First-principles data

With r2SCAN, we obtain for LaTi2Zn9 (space group R-3m) a log moment slope with log volume of 0.60 and a hydrostatic bulk modulus of 96.6 GPa.
Calculations on trigonal Nb2Mn2Zn2O9 (space group P-3c1) with r2SCAN+U yield a log moment slope with log volume of 0.11 and a hydrostatic bulk modulus of 149 GPa.